Calculated properties

bare Co(0001), ordered monolayer of the sulfonic acid C4H10O3S (R-SO3H → RSO3* + ½ H2, R = butyl), 3.81 molecules per nm², 1 per cell; rev-vdW-DF2 (remark: not checked against measurements; uncertain by about 0.2 μB); Δμ_spin of the ferromagnetic slab (coated − uncoated): 0.1 μB per molecule